Task: estimate the r²SCAN result for trisodium phosphate (Na$_{3}$PO$_{4}$) (I$\bar{4}$2m, #121).
Answer: volume per atom 13.5 Å³ per atom

Q: What does r2SCAN+U give for MgNiPdO$_{4}$ (magnesium nickel palladium oxide) (P2/m, #10)?
A: The volume per atom is 10.8 Å³ per atom.

Task: estimate the r²SCAN result for Cs$_{3}$SrSiS$_{4}$I (P2$_{1}$/c, #14).
Answer: volume per atom 35.6 Å³ per atom

Q: What does r²SCAN give for NaLiSb2Se4 (R-3m)?
A: The volume per atom is 24.5 Å³ per atom.